First-principles data

gaseous B(NH2)3, name: triaminoborane
functional: binary-encounter-Bethe (BEB) theory on Hartree-Fock orbitals with an ωB97M-V threshold
remark: not checked against measurements
electron collisional ionisation rate coefficient in a Maxwellian plasma with kT_e = 2 eV: 3.7e-16 m³/s
electron collisional ionisation rate coefficient in a Maxwellian plasma with kT_e = 3 eV: 2.5e-15 m³/s
electron collisional ionisation rate coefficient in a Maxwellian plasma with kT_e = 5 eV: 1.4e-14 m³/s
electron collisional ionisation rate coefficient in a Maxwellian plasma with kT_e = 10 eV: 6.8e-14 m³/s

gaseous SiCl2(NMe2), name: dichloro(dimethylamido)silicon
functional: binary-encounter-Bethe (BEB) theory on Hartree-Fock orbitals with an ωB97M-V threshold
remark: not checked against measurements
electron collisional ionisation rate coefficient in a Maxwellian plasma with kT_e = 2 eV: 4.8e-16 m³/s
electron collisional ionisation rate coefficient in a Maxwellian plasma with kT_e = 3 eV: 3.4e-15 m³/s
electron collisional ionisation rate coefficient in a Maxwellian plasma with kT_e = 5 eV: 2.1e-14 m³/s
electron collisional ionisation rate coefficient in a Maxwellian plasma with kT_e = 10 eV: 1.1e-13 m³/s

gaseous Mn(CO), name: carbonylmanganese
functional: binary-encounter-Bethe (BEB) theory on Hartree-Fock orbitals with an ωB97M-V threshold
remark: not checked against measurements; Hartree-Fock's electronic state may differ from DFT's
electron collisional ionisation rate coefficient in a Maxwellian plasma with kT_e = 2 eV: 1.1e-15 m³/s
electron collisional ionisation rate coefficient in a Maxwellian plasma with kT_e = 3 eV: 5.2e-15 m³/s
electron collisional ionisation rate coefficient in a Maxwellian plasma with kT_e = 5 eV: 2e-14 m³/s
electron collisional ionisation rate coefficient in a Maxwellian plasma with kT_e = 10 eV: 6.9e-14 m³/s

gaseous GaF2, name: gallium difluoride
functional: binary-encounter-Bethe (BEB) theory on Hartree-Fock orbitals with an ωB97M-V threshold
remark: not checked against measurements
electron collisional ionisation rate coefficient in a Maxwellian plasma with kT_e = 2 eV: 4.4e-17 m³/s
electron collisional ionisation rate coefficient in a Maxwellian plasma with kT_e = 3 eV: 4.1e-16 m³/s
electron collisional ionisation rate coefficient in a Maxwellian plasma with kT_e = 5 eV: 3.2e-15 m³/s
electron collisional ionisation rate coefficient in a Maxwellian plasma with kT_e = 10 eV: 2.1e-14 m³/s

gaseous nacnac, name: the neutral radical of the N,N'-dimethyl-2,4-pentanediiminato ligand
functional: binary-encounter-Bethe (BEB) theory on Hartree-Fock orbitals with an ωB97M-V threshold
remark: not checked against measurements
electron collisional ionisation rate coefficient in a Maxwellian plasma with kT_e = 2 eV: 5e-16 m³/s
electron collisional ionisation rate coefficient in a Maxwellian plasma with kT_e = 3 eV: 3.6e-15 m³/s
electron collisional ionisation rate coefficient in a Maxwellian plasma with kT_e = 5 eV: 2.4e-14 m³/s
electron collisional ionisation rate coefficient in a Maxwellian plasma with kT_e = 10 eV: 1.3e-13 m³/s

gaseous PCl5, name: phosphorus pentachloride
functional: binary-encounter-Bethe (BEB) theory on Hartree-Fock orbitals with an ωB97M-V threshold
remark: not checked against measurements
electron collisional ionisation rate coefficient in a Maxwellian plasma with kT_e = 2 eV: 2.6e-16 m³/s
electron collisional ionisation rate coefficient in a Maxwellian plasma with kT_e = 3 eV: 2.7e-15 m³/s
electron collisional ionisation rate coefficient in a Maxwellian plasma with kT_e = 5 eV: 2e-14 m³/s
electron collisional ionisation rate coefficient in a Maxwellian plasma with kT_e = 10 eV: 1.2e-13 m³/s

gaseous Fe(CO)3(NCMe), name: (acetonitrile)tricarbonyliron
functional: binary-encounter-Bethe (BEB) theory on Hartree-Fock orbitals with an ωB97M-V threshold
remark: not checked against measurements; Hartree-Fock's electronic state may differ from DFT's
electron collisional ionisation rate coefficient in a Maxwellian plasma with kT_e = 2 eV: 5.8e-16 m³/s
electron collisional ionisation rate coefficient in a Maxwellian plasma with kT_e = 3 eV: 3.1e-15 m³/s
electron collisional ionisation rate coefficient in a Maxwellian plasma with kT_e = 5 eV: 1.7e-14 m³/s
electron collisional ionisation rate coefficient in a Maxwellian plasma with kT_e = 10 eV: 9.3e-14 m³/s

gaseous GaH3(NHMe2), name: (dimethylamine)trihydridogallium
functional: binary-encounter-Bethe (BEB) theory on Hartree-Fock orbitals with an ωB97M-V threshold
remark: not checked against measurements
electron collisional ionisation rate coefficient in a Maxwellian plasma with kT_e = 2 eV: 3.6e-16 m³/s
electron collisional ionisation rate coefficient in a Maxwellian plasma with kT_e = 3 eV: 2.8e-15 m³/s
electron collisional ionisation rate coefficient in a Maxwellian plasma with kT_e = 5 eV: 1.7e-14 m³/s
electron collisional ionisation rate coefficient in a Maxwellian plasma with kT_e = 10 eV: 8.5e-14 m³/s

gaseous V(O)H, name: hydridooxovanadium
functional: binary-encounter-Bethe (BEB) theory on Hartree-Fock orbitals with an ωB97M-V threshold
remark: not checked against measurements; Hartree-Fock's electronic state may differ from DFT's
electron collisional ionisation rate coefficient in a Maxwellian plasma with kT_e = 2 eV: 2.4e-16 m³/s
electron collisional ionisation rate coefficient in a Maxwellian plasma with kT_e = 3 eV: 1.7e-15 m³/s
electron collisional ionisation rate coefficient in a Maxwellian plasma with kT_e = 5 eV: 9.4e-15 m³/s
electron collisional ionisation rate coefficient in a Maxwellian plasma with kT_e = 10 eV: 4.3e-14 m³/s

gaseous MoF2Cl2, name: dichlorodifluoromolybdenum
functional: binary-encounter-Bethe (BEB) theory on Hartree-Fock orbitals with an ωB97M-V threshold
remark: not checked against measurements; Hartree-Fock's electronic state may differ from DFT's
electron collisional ionisation rate coefficient in a Maxwellian plasma with kT_e = 2 eV: 1.8e-16 m³/s
electron collisional ionisation rate coefficient in a Maxwellian plasma with kT_e = 3 eV: 1.6e-15 m³/s
electron collisional ionisation rate coefficient in a Maxwellian plasma with kT_e = 5 eV: 1.1e-14 m³/s
electron collisional ionisation rate coefficient in a Maxwellian plasma with kT_e = 10 eV: 6.7e-14 m³/s

gaseous TaCl4Br, name: bromotetrachlorotantalum
functional: binary-encounter-Bethe (BEB) theory on Hartree-Fock orbitals with an ωB97M-V threshold
remark: not checked against measurements; Hartree-Fock's electronic state may differ from DFT's
electron collisional ionisation rate coefficient in a Maxwellian plasma with kT_e = 2 eV: 2.6e-16 m³/s
electron collisional ionisation rate coefficient in a Maxwellian plasma with kT_e = 3 eV: 2.8e-15 m³/s
electron collisional ionisation rate coefficient in a Maxwellian plasma with kT_e = 5 eV: 2.2e-14 m³/s
electron collisional ionisation rate coefficient in a Maxwellian plasma with kT_e = 10 eV: 1.3e-13 m³/s

gaseous V(OH)2, name: dihydroxovanadium
functional: binary-encounter-Bethe (BEB) theory on Hartree-Fock orbitals with an ωB97M-V threshold
remark: not checked against measurements; Hartree-Fock's electronic state may differ from DFT's
electron collisional ionisation rate coefficient in a Maxwellian plasma with kT_e = 2 eV: 2e-16 m³/s
electron collisional ionisation rate coefficient in a Maxwellian plasma with kT_e = 3 eV: 1.4e-15 m³/s
electron collisional ionisation rate coefficient in a Maxwellian plasma with kT_e = 5 eV: 8.7e-15 m³/s
electron collisional ionisation rate coefficient in a Maxwellian plasma with kT_e = 10 eV: 4.5e-14 m³/s

gaseous ZrCl3I, name: trichloroiodozirconium
functional: binary-encounter-Bethe (BEB) theory on Hartree-Fock orbitals with an ωB97M-V threshold
remark: not checked against measurements; Hartree-Fock's electronic state may differ from DFT's
electron collisional ionisation rate coefficient in a Maxwellian plasma with kT_e = 2 eV: 4.4e-16 m³/s
electron collisional ionisation rate coefficient in a Maxwellian plasma with kT_e = 3 eV: 3.8e-15 m³/s
electron collisional ionisation rate coefficient in a Maxwellian plasma with kT_e = 5 eV: 2.6e-14 m³/s
electron collisional ionisation rate coefficient in a Maxwellian plasma with kT_e = 10 eV: 1.3e-13 m³/s

gaseous FeF(CO), name: carbonylfluoroiron
functional: binary-encounter-Bethe (BEB) theory on Hartree-Fock orbitals with an ωB97M-V threshold
remark: not checked against measurements; its ionization threshold is unsure; Hartree-Fock's electronic state may differ from DFT's
electron collisional ionisation rate coefficient in a Maxwellian plasma with kT_e = 2 eV: 1.2e-16 m³/s
electron collisional ionisation rate coefficient in a Maxwellian plasma with kT_e = 3 eV: 8.4e-16 m³/s
electron collisional ionisation rate coefficient in a Maxwellian plasma with kT_e = 5 eV: 5.6e-15 m³/s
electron collisional ionisation rate coefficient in a Maxwellian plasma with kT_e = 10 eV: 3.3e-14 m³/s

gaseous GeCl2(PMe3), name: dichloro(trimethylphosphine)germanium
functional: binary-encounter-Bethe (BEB) theory on Hartree-Fock orbitals with an ωB97M-V threshold
remark: not checked against measurements
electron collisional ionisation rate coefficient in a Maxwellian plasma with kT_e = 2 eV: 7.7e-16 m³/s
electron collisional ionisation rate coefficient in a Maxwellian plasma with kT_e = 3 eV: 5.5e-15 m³/s
electron collisional ionisation rate coefficient in a Maxwellian plasma with kT_e = 5 eV: 3.3e-14 m³/s
electron collisional ionisation rate coefficient in a Maxwellian plasma with kT_e = 10 eV: 1.6e-13 m³/s

gaseous MgBr, name: magnesium monobromide
functional: binary-encounter-Bethe (BEB) theory on Hartree-Fock orbitals with an ωB97M-V threshold
remark: not checked against measurements
electron collisional ionisation rate coefficient in a Maxwellian plasma with kT_e = 2 eV: 8.5e-16 m³/s
electron collisional ionisation rate coefficient in a Maxwellian plasma with kT_e = 3 eV: 4.7e-15 m³/s
electron collisional ionisation rate coefficient in a Maxwellian plasma with kT_e = 5 eV: 2.2e-14 m³/s
electron collisional ionisation rate coefficient in a Maxwellian plasma with kT_e = 10 eV: 8.1e-14 m³/s

gaseous ZrFCl, name: chlorofluorozirconium
functional: binary-encounter-Bethe (BEB) theory on Hartree-Fock orbitals with an ωB97M-V threshold
remark: not checked against measurements; its ionization threshold is unsure; Hartree-Fock's electronic state may differ from DFT's
electron collisional ionisation rate coefficient in a Maxwellian plasma with kT_e = 2 eV: 6.5e-16 m³/s
electron collisional ionisation rate coefficient in a Maxwellian plasma with kT_e = 3 eV: 3.5e-15 m³/s
electron collisional ionisation rate coefficient in a Maxwellian plasma with kT_e = 5 eV: 1.7e-14 m³/s
electron collisional ionisation rate coefficient in a Maxwellian plasma with kT_e = 10 eV: 7e-14 m³/s

gaseous HfMe3, name: trimethylhafnium
functional: binary-encounter-Bethe (BEB) theory on Hartree-Fock orbitals with an ωB97M-V threshold
remark: not checked against measurements; Hartree-Fock's electronic state may differ from DFT's
electron collisional ionisation rate coefficient in a Maxwellian plasma with kT_e = 2 eV: 1.1e-15 m³/s
electron collisional ionisation rate coefficient in a Maxwellian plasma with kT_e = 3 eV: 5.5e-15 m³/s
electron collisional ionisation rate coefficient in a Maxwellian plasma with kT_e = 5 eV: 2.7e-14 m³/s
electron collisional ionisation rate coefficient in a Maxwellian plasma with kT_e = 10 eV: 1.2e-13 m³/s

gaseous InMe(OSiH3), name: methyl(siloxo)indium
functional: binary-encounter-Bethe (BEB) theory on Hartree-Fock orbitals with an ωB97M-V threshold
remark: not checked against measurements
electron collisional ionisation rate coefficient in a Maxwellian plasma with kT_e = 2 eV: 4.5e-16 m³/s
electron collisional ionisation rate coefficient in a Maxwellian plasma with kT_e = 3 eV: 3e-15 m³/s
electron collisional ionisation rate coefficient in a Maxwellian plasma with kT_e = 5 eV: 1.8e-14 m³/s
electron collisional ionisation rate coefficient in a Maxwellian plasma with kT_e = 10 eV: 8.7e-14 m³/s

gaseous Pt(CO), name: carbonylplatinum
functional: binary-encounter-Bethe (BEB) theory on Hartree-Fock orbitals with an ωB97M-V threshold
remark: not checked against measurements; its ionization threshold is unsure; Hartree-Fock's electronic state may differ from DFT's
electron collisional ionisation rate coefficient in a Maxwellian plasma with kT_e = 2 eV: 3.6e-16 m³/s
electron collisional ionisation rate coefficient in a Maxwellian plasma with kT_e = 3 eV: 2.6e-15 m³/s
electron collisional ionisation rate coefficient in a Maxwellian plasma with kT_e = 5 eV: 1.5e-14 m³/s
electron collisional ionisation rate coefficient in a Maxwellian plasma with kT_e = 10 eV: 6.8e-14 m³/s

gaseous InHF, name: fluorohydridoindium
functional: binary-encounter-Bethe (BEB) theory on Hartree-Fock orbitals with an ωB97M-V threshold
remark: not checked against measurements
electron collisional ionisation rate coefficient in a Maxwellian plasma with kT_e = 2 eV: 1.9e-16 m³/s
electron collisional ionisation rate coefficient in a Maxwellian plasma with kT_e = 3 eV: 1.3e-15 m³/s
electron collisional ionisation rate coefficient in a Maxwellian plasma with kT_e = 5 eV: 7.2e-15 m³/s
electron collisional ionisation rate coefficient in a Maxwellian plasma with kT_e = 10 eV: 3.5e-14 m³/s

gaseous ReCl2, name: rhenium dichloride
functional: binary-encounter-Bethe (BEB) theory on Hartree-Fock orbitals with an ωB97M-V threshold
remark: not checked against measurements; Hartree-Fock's electronic state may differ from DFT's
electron collisional ionisation rate coefficient in a Maxwellian plasma with kT_e = 2 eV: 2.8e-16 m³/s
electron collisional ionisation rate coefficient in a Maxwellian plasma with kT_e = 3 eV: 2.4e-15 m³/s
electron collisional ionisation rate coefficient in a Maxwellian plasma with kT_e = 5 eV: 1.6e-14 m³/s
electron collisional ionisation rate coefficient in a Maxwellian plasma with kT_e = 10 eV: 8.3e-14 m³/s

gaseous Si(NSi2H6), name: (disilylamido)silicon
functional: binary-encounter-Bethe (BEB) theory on Hartree-Fock orbitals with an ωB97M-V threshold
remark: not checked against measurements
electron collisional ionisation rate coefficient in a Maxwellian plasma with kT_e = 2 eV: 1.2e-15 m³/s
electron collisional ionisation rate coefficient in a Maxwellian plasma with kT_e = 3 eV: 5.9e-15 m³/s
electron collisional ionisation rate coefficient in a Maxwellian plasma with kT_e = 5 eV: 2.7e-14 m³/s
electron collisional ionisation rate coefficient in a Maxwellian plasma with kT_e = 10 eV: 1.2e-13 m³/s

gaseous RhCp(CO)2, name: dicarbonyl(cyclopentadienyl)rhodium
functional: binary-encounter-Bethe (BEB) theory on Hartree-Fock orbitals with an ωB97M-V threshold
remark: not checked against measurements; Hartree-Fock's electronic state may differ from DFT's
electron collisional ionisation rate coefficient in a Maxwellian plasma with kT_e = 2 eV: 7.7e-16 m³/s
electron collisional ionisation rate coefficient in a Maxwellian plasma with kT_e = 3 eV: 4.7e-15 m³/s
electron collisional ionisation rate coefficient in a Maxwellian plasma with kT_e = 5 eV: 2.7e-14 m³/s
electron collisional ionisation rate coefficient in a Maxwellian plasma with kT_e = 10 eV: 1.3e-13 m³/s

gaseous ZrCp(NMe2)3, name: (cyclopentadienyl)tris(dimethylamido)zirconium
functional: binary-encounter-Bethe (BEB) theory on Hartree-Fock orbitals with an ωB97M-V threshold
remark: not checked against measurements; Hartree-Fock's electronic state may differ from DFT's
electron collisional ionisation rate coefficient in a Maxwellian plasma with kT_e = 2 eV: 1.6e-15 m³/s
electron collisional ionisation rate coefficient in a Maxwellian plasma with kT_e = 3 eV: 1e-14 m³/s
electron collisional ionisation rate coefficient in a Maxwellian plasma with kT_e = 5 eV: 5.5e-14 m³/s
electron collisional ionisation rate coefficient in a Maxwellian plasma with kT_e = 10 eV: 2.7e-13 m³/s

gaseous SiFBr2, name: dibromofluorosilyl radical
functional: binary-encounter-Bethe (BEB) theory on Hartree-Fock orbitals with an ωB97M-V threshold
remark: not checked against measurements
electron collisional ionisation rate coefficient in a Maxwellian plasma with kT_e = 2 eV: 2.9e-16 m³/s
electron collisional ionisation rate coefficient in a Maxwellian plasma with kT_e = 3 eV: 2.4e-15 m³/s
electron collisional ionisation rate coefficient in a Maxwellian plasma with kT_e = 5 eV: 1.6e-14 m³/s
electron collisional ionisation rate coefficient in a Maxwellian plasma with kT_e = 10 eV: 8e-14 m³/s

gaseous MoF2Cl4, name: tetrachlorodifluoromolybdenum
functional: binary-encounter-Bethe (BEB) theory on Hartree-Fock orbitals with an ωB97M-V threshold
remark: not checked against measurements; Hartree-Fock's electronic state may differ from DFT's
electron collisional ionisation rate coefficient in a Maxwellian plasma with kT_e = 2 eV: 1.5e-16 m³/s
electron collisional ionisation rate coefficient in a Maxwellian plasma with kT_e = 3 eV: 1.8e-15 m³/s
electron collisional ionisation rate coefficient in a Maxwellian plasma with kT_e = 5 eV: 1.5e-14 m³/s
electron collisional ionisation rate coefficient in a Maxwellian plasma with kT_e = 10 eV: 9.5e-14 m³/s

gaseous Mo(iPrCp)2, name: bis(isopropylcyclopentadienyl)molybdenum
functional: binary-encounter-Bethe (BEB) theory on Hartree-Fock orbitals with an ωB97M-V threshold
remark: not checked against measurements; Hartree-Fock's electronic state may differ from DFT's
electron collisional ionisation rate coefficient in a Maxwellian plasma with kT_e = 2 eV: 2.4e-15 m³/s
electron collisional ionisation rate coefficient in a Maxwellian plasma with kT_e = 3 eV: 1.3e-14 m³/s
electron collisional ionisation rate coefficient in a Maxwellian plasma with kT_e = 5 eV: 6.7e-14 m³/s
electron collisional ionisation rate coefficient in a Maxwellian plasma with kT_e = 10 eV: 3.1e-13 m³/s

gaseous SnCl3, name: tin trichloride
functional: binary-encounter-Bethe (BEB) theory on Hartree-Fock orbitals with an ωB97M-V threshold
remark: not checked against measurements
electron collisional ionisation rate coefficient in a Maxwellian plasma with kT_e = 2 eV: 2.3e-16 m³/s
electron collisional ionisation rate coefficient in a Maxwellian plasma with kT_e = 3 eV: 2.2e-15 m³/s
electron collisional ionisation rate coefficient in a Maxwellian plasma with kT_e = 5 eV: 1.6e-14 m³/s
electron collisional ionisation rate coefficient in a Maxwellian plasma with kT_e = 10 eV: 8.8e-14 m³/s

gaseous ZnMe(SH), name: methyl(sulfanyl)zinc
functional: binary-encounter-Bethe (BEB) theory on Hartree-Fock orbitals with an ωB97M-V threshold
remark: not checked against measurements
electron collisional ionisation rate coefficient in a Maxwellian plasma with kT_e = 2 eV: 3.6e-16 m³/s
electron collisional ionisation rate coefficient in a Maxwellian plasma with kT_e = 3 eV: 2.7e-15 m³/s
electron collisional ionisation rate coefficient in a Maxwellian plasma with kT_e = 5 eV: 1.6e-14 m³/s
electron collisional ionisation rate coefficient in a Maxwellian plasma with kT_e = 10 eV: 7.5e-14 m³/s

gaseous W(iPr)F5, name: pentafluoro(isopropyl)tungsten
functional: binary-encounter-Bethe (BEB) theory on Hartree-Fock orbitals with an ωB97M-V threshold
remark: not checked against measurements; Hartree-Fock's electronic state may differ from DFT's
electron collisional ionisation rate coefficient in a Maxwellian plasma with kT_e = 2 eV: 8.9e-17 m³/s
electron collisional ionisation rate coefficient in a Maxwellian plasma with kT_e = 3 eV: 1e-15 m³/s
electron collisional ionisation rate coefficient in a Maxwellian plasma with kT_e = 5 eV: 9.3e-15 m³/s
electron collisional ionisation rate coefficient in a Maxwellian plasma with kT_e = 10 eV: 6.8e-14 m³/s

gaseous InCl(NMe3), name: chloro(trimethylamine)indium
functional: binary-encounter-Bethe (BEB) theory on Hartree-Fock orbitals with an ωB97M-V threshold
remark: not checked against measurements
electron collisional ionisation rate coefficient in a Maxwellian plasma with kT_e = 2 eV: 7.4e-16 m³/s
electron collisional ionisation rate coefficient in a Maxwellian plasma with kT_e = 3 eV: 4.8e-15 m³/s
electron collisional ionisation rate coefficient in a Maxwellian plasma with kT_e = 5 eV: 2.7e-14 m³/s
electron collisional ionisation rate coefficient in a Maxwellian plasma with kT_e = 10 eV: 1.3e-13 m³/s